A gain peak (mostly the scissor of CH2 bonded to C and Si) in the infrared difference spectrum (after less before, reacting groups only, field normal to the surface, 20 cm-1 line width) of the step Si-H* + Si(nPr)Cl3 → Si-Si(nPr)Cl2* + HCl on H-terminated Si(100)-(2×1) (one H per dimer atom) (slab model with a cell area of 1.2 nm²) was studied in r2SCAN+rVV10 (remark: not checked against measurements; the product may have lower forms), where its ΔI_IR gained per cell (equal-height single line) equals 1.1 km/mol. A gain peak (mostly the O-H stretch of weakly hydrogen-bonded OH bonded to Ga and In) in the infrared difference spectrum (after less before, reacting groups only, field normal to the surface, 20 cm-1 line width) of the step O-H* + O-SiMe2(NMe2)* → (O)2SiMe2* + HNMe2 (earlier: SiMe2(NMe2)2 binds at O-H and loses NMe2 as HNMe2) on amorphous InGaZnO₄ with 6.9 OH/nm² (slab model with a cell area of 1.2 nm²) was studied in r2SCAN+rVV10 (remark: not checked against measurements; one small patch, and a learned potential made the glass; the product may have lower forms), where its ΔI_IR gained per cell (equal-height single line) equals 24 km/mol.